{"formula": "AlAs0.0625P0.875Sb0.0625/ZnS0.75Te0.25 on GaAs(110)", "xc": "HSE06 with spin–orbit coupling", "remark": "this method failed a lab check: barrier for electrons", "electron barrier from AlAs0.0625P0.875Sb0.0625 into ZnS0.75Te0.25 [eV]": 0.047}
{"formula": "In0.25Al0.3125Ga0.4375P/Al0.9375Ga0.0625As0.8125P0.1875, coherently strained to (001)-oriented GaAs", "xc": "HSE06 with spin–orbit coupling", "electron barrier from In0.25Al0.3125Ga0.4375P into Al0.9375Ga0.0625As0.8125P0.1875 [eV]": -0.066, "hole barrier from In0.25Al0.3125Ga0.4375P into Al0.9375Ga0.0625As0.8125P0.1875 [eV]": 0.039, "calculated Eg(In0.25Al0.3125Ga0.4375P) [eV]": 1.984, "calculated Eg(Al0.9375Ga0.0625As0.8125P0.1875) [eV]": 1.956}
{"formula": "Hg0.1875Cd0.8125S0.5625Te0.4375/GaSb, coherently strained to (110)-oriented GaSb", "xc": "HSE06 with spin–orbit coupling", "remark": "this method failed a lab check: barrier for electrons", "electron barrier from Hg0.1875Cd0.8125S0.5625Te0.4375 into GaSb [eV]": 0.601}
{"formula": "In0.625Ga0.375As0.75P0.25/Ga0.3125In0.6875P, coherently strained to (001)-oriented InP", "xc": "HSE06 with spin–orbit coupling", "electron barrier from In0.625Ga0.375As0.75P0.25 into Ga0.3125In0.6875P [eV]": 0.333, "hole barrier from In0.625Ga0.375As0.75P0.25 into Ga0.3125In0.6875P [eV]": 0.233, "calculated Eg(In0.625Ga0.375As0.75P0.25) [eV]": 0.764, "calculated Eg(In0.6875Ga0.3125P) [eV]": 1.329}